## wurtzite AlN [P63mc], S on N's site next to Ti on Al's site, charge +1, spin 1/2, about Cs symmetry, nucleus: Al with 4 N at 1.85 to 1.94 Å, 2.72 Å from the atom with the most spin
hybrid DFT (HSE06) results
remark: the sign means little, as η is near 1
quadrupole coupling constant C_Q(²⁷Al): -6.53 MHz
η: 0.91

## α-aluminum oxide [R3̄c, rhombohedral], aluminum-site chromium, charge +2, spin 1/2, about C1 symmetry, nucleus: Al with 6 O at 1.84 to 1.95 Å, 3.3 Å from the atom with the most spin
hybrid DFT (HSE06) results
quadrupole coupling constant C_Q(²⁷Al): 3.04 MHz
η: 0.79
Voronoi atomic spin population ρ: 0.004 electrons
PAW-sphere s spin population of the atom: 0.001 electrons
PAW-sphere p spin population of the atom: 0.002 electrons
N_d↑ − N_d↓ in the atom's PAW sphere: 0.001 electrons